r2SCAN+rVV10 gives SrThP2S8 in P42/mbc an electron mass m* in the basal (ab) plane of 3.2 m_0 and an electron effective mass along [001] of 0.83 m_0.

r2SCAN+rVV10 shifted to the HSE06 gap predicts that KGeF3 in P21/m has a direct absorption onset at α = 1 μm⁻¹ of 4.91 eV, a calculated onset–gap separation (E_onset − E_gap) of 0.10 eV, a direct absorption onset at α = 10 μm⁻¹ of 4.91 eV, a direct optical absorption coefficient α at λ = 589 nm of 0.00 per μm and an ideal solar conversion efficiency of a 0.5 micron thick PV cell without phonon-assisted absorption of 0.0 %.

DFT (r2SCAN) predicts that Sr2Ir3Al9 in Cmcm has a density of states at the Fermi energy including spin-orbit interaction of 0.28 per eV per atom.

r2SCAN+rVV10 gives Rb2PtI2Br4 in I4/mmm an average partial charge on rubidium by Bader partitioning of 0.86 e, an average partial charge on platinum by Bader partitioning of 0.49 e, an average partial charge on iodine by Bader partitioning of -0.26 e and an average partial charge on bromine by Bader partitioning of -0.42 e.